rev-vdW-DF2 gives HCHO adsorbed on silicon-terminated CoSi₂(111) after deposition of 16.1 at./nm² of silicon (surface cell area 1.12 nm²) a shortest bond from adsorbate C to surface Si of 1.99 Å, a shortest bond from adsorbate O to surface Si of 1.68 Å, a C-H bond length within the adsorbate of 1.10 Å and a C-O bond length within the adsorbate of 1.44 Å.